First-principles data

N$_{5}$Ni$_{2}$Th$_{2}$Y (space group Immm, No. 71) by r2SCAN -> calculated band gap 0.00 eV
PaSe$_{4}$Tl$_{3}$ (space group I-43m, No. 217) by HSE06 -> calculated band gap 1.17 eV